At the MS1 level, the (100) surface of orthorhombic Cl$_3$HgTl (Pnma) (9.1 Å thick) (remark: doubtful: it includes the strain energy of another functional's geometry) shows a surface energy of 0.1 J/m². At the hybrid DFT (HSE06) level, the (110) surface of cubic AlAuScZn (F$\bar{4}$3m) (9.1 Å thick) shows a calculated band gap of 0.0 eV. At the BEEF-vdW level, the (010) surface of monoclinic PdSrTe$_3$Zr (P2$_1$/m) (6.2 Å thick) shows a work function of 4.5 eV. At the DFT (LDA) level, cubic Ge$_2$In$_2$O$_7$ (remark: doubtful: it includes the strain energy of another functional's geometry) shows an energy of formation of -2.1 eV per atom. According to r2SCAN+SOC, the (10-10) surface of TaAl (P63/mmc) (12.6 Å film) (remark: doubtful: it includes the strain energy of another functional's geometry) has a surface energy of 2.1 J/m². Measurements on CaO3Ti (Pnma) find a = 3.8 Å (perovskite, pseudocubic cell, true symmetry lower, on the paper's own axes) and a density of 4.1 g/cm³ (orthorhombic). At the DFT (r2SCAN) level, orthorhombic CaO$_3$Ti (Pnma) shows a lattice constant a of 5.461 Å, a lattice constant b of 7.639 Å, a lattice constant c of 5.376 Å, a density of 4.026 g/cm³, a mean distance to the nearest neighbour of 2.036 Å and a shortest distance between two atoms of 1.955 Å. At the AM05 level, the (11-20) surface of In3Al2P3Sb2 (R3m) (6.3 Å film) shows an ionization potential of 4.9 eV. According to DFT (r2SCAN), a neutral Ru-on-Al antisite in Ti3Ru4Al (Pmmm) (32-atom cell) (remark: doubtful: the average over energy may be far from the value at the Fermi level itself, and can even change the other way) has a density of states within about 0.4 eV of the Fermi level of 0.361 states/eV per atom.